Computed values

Co₄WNb (space group F-43m, cubic) by PET-OMat-S (machine-learned potential) -> bulk modulus 227 GPa